Simulation summary

compound  symmetry  functional  result  experiment
monoclinic LuSbO4  C2/c  r2SCAN  mass density 8.34 g/cc; ΔE vs. competing phases 43 meV per atom; cohesion energy 5.60 eV per atom  -
MnCuSeAt  P3m1  r2SCAN+rVV10  mass density 6.43 g/cc; ΔE vs. competing phases 65 meV per atom  -
tetragonal LuHfSn4  I4_1md  r2SCAN  mass density 9.63 g/cc; ΔE vs. competing phases 21 meV per atom; cohesion energy 4.32 eV per atom; density of states at the Fermi energy 0.32 per eV per atom  -
tetragonal Ca2LaP2  I4mm  r2SCAN  mass density 3.02 g/cc; ΔE vs. competing phases 130 meV per atom; cohesion energy 4.25 eV per atom; density of states at the Fermi energy 0.15 per eV per atom  -
CsCu2NbSe4  Ama2  r2SCAN+rVV10  mass density 5.12 g/cc; ΔE vs. competing phases -22 meV per atom; cohesion energy 4.22 eV per atom  -
trigonal Rb4Sr(O2)3  P3  r2SCAN  mass density 4.21 g/cc; cohesion energy 3.28 eV per atom  -
rhombohedral YHfN2  R-3m  r2SCAN  mass density 9.52 g/cc; cohesion energy 6.99 eV per atom; density of states at the Fermi energy 0.212 per eV per atom  -
orthorhombic LaNi5P3  Cmcm  PBE  mass density 7.09 g/cc; ΔE vs. competing phases -56 meV per atom; cohesion energy 5.10 eV per atom; density of states at the Fermi energy 0.71 per eV per atom  -
B1 calcium sulfide  -  r2SCAN+rVV10  mass density 2.62 g/cc; ΔE vs. competing phases -399 meV per atom; cohesion energy 5.13 eV per atom  density 2.61 g/cm³, cohesive energy 224.1 kcal/mol (experimental atomization energy per formula unit)
hexagonal La2NiVO6  P6_3/mmc  r2SCAN+rVV10  mass density 6.52 g/cc; cohesion energy 6.16 eV per atom  -
yttrium orthoaluminate perovskite  -  r2SCAN  mass density 5.35 g/cc; cohesion energy 6.89 eV per atom  density 5.35 g/cm³ (perovskite, from unit-cell volume)
rhombohedral Ta3C2  R-3m  PBE  mass density 14.62 g/cc; cohesion energy 8.65 eV per atom; density of states at the Fermi energy 0.27 per eV per atom  -
tetragonal LiBaAgS2  I-4m2  r2SCAN+rVV10  mass density 4.93 g/cc; cohesion energy 4.08 eV per atom  -
monoclinic copper dichromate (CuCr2O7)  C2  r2SCAN+U  mass density 3.49 g/cc; ΔE vs. competing phases 26 meV per atom  -
monoclinic Na2Nb4O11  Cm  r2SCAN  mass density 4.96 g/cc; ΔE vs. competing phases 26 meV per atom; cohesion energy 6.27 eV per atom  Na2Nb4O11 (C2/c): density 4.82 g/cm³ (X-ray density)
monoclinic Hf3GeO8  P2  PBE  mass density 8.69 g/cc; ΔE vs. competing phases 54 meV per atom; cohesion energy 6.94 eV per atom  -
tetragonal Rb2MnPdF6  P4/mmm  r2SCAN+U  mass density 4.77 g/cc; ΔE vs. competing phases 44 meV per atom  -
Sr2YFe3O8  P4/mmm  r2SCAN+U  mass density 5.31 g/cc; ΔE vs. competing phases -6 meV per atom  -
CsVF4  P4/mmm  r2SCAN+U  mass density 4.23 g/cc; ΔE vs. competing phases 5 meV per atom  -
monoclinic Li3Mn2NbO6  C2/m  r2SCAN+U  mass density 4.38 g/cc; ΔE vs. competing phases 52 meV per atom  -
pyrite-type palladium diarsenide  -  r2SCAN  mass density 7.77 g/cc; ΔE vs. competing phases -103 meV per atom; cohesion energy 3.63 eV per atom; density of states at the Fermi energy 0.15 per eV per atom  density 7.94 g/cm³ (pyrite, 298 K)
Hf2BeB3  P63/mmc  r2SCAN  mass density 10.50 g/cc; cohesion energy 6.70 eV per atom; density of states at the Fermi energy 0.21 per eV per atom  -
monoclinic AgFe2F3  C2  r2SCAN+U  mass density 3.47 g/cc; ΔE vs. competing phases 525 meV per atom  -
rhombohedral Cu4TiSe4  R3m  PBE  mass density 5.53 g/cc; ΔE vs. competing phases -34 meV per atom; cohesion energy 3.82 eV per atom; density of states at the Fermi energy 0.02 per eV per atom  -
orthorhombic Ba2Lu2O4Te  Cmmm  PBE  mass density 7.07 g/cc; ΔE vs. competing phases 91 meV per atom; cohesion energy 5.85 eV per atom  -
tetragonal lithium metathioborate (LiBS2)  I-42d  r2SCAN  mass density 2.30 g/cc; cohesion energy 4.34 eV per atom  -
monoclinic AuIrTeBr2  C2/m  r2SCAN+rVV10  mass density 8.04 g/cc; cohesion energy 3.64 eV per atom  -
KBiZrS4  P-1  r2SCAN+rVV10  mass density 3.96 g/cc; cohesion energy 4.44 eV per atom  -
trigonal LiAl2B2  P3m1  PBE  mass density 2.26 g/cc; ΔE vs. competing phases 82 meV per atom; cohesion energy 4.27 eV per atom; density of states at the Fermi energy 0.29 per eV per atom  -
rhombohedral TiCo3B2  R-3m  PBE  mass density 7.10 g/cc; ΔE vs. competing phases 9 meV per atom; cohesion energy 6.01 eV per atom; density of states at the Fermi energy 0.58 per eV per atom  -
FeNbO4  P2/c  r2SCAN+U  mass density 4.75 g/cc; ΔE vs. competing phases 24 meV per atom  -
monoclinic lead indium tantalate (Pb2InTaO6)  P2_1/c  r2SCAN  mass density 9.64 g/cc; ΔE vs. competing phases 29 meV per atom; cohesion energy 5.38 eV per atom  -